[PET-OMat-S (machine-learned potential)] hexagonal Ge3Sb4 in P63/m: bulk modulus = 26 GPa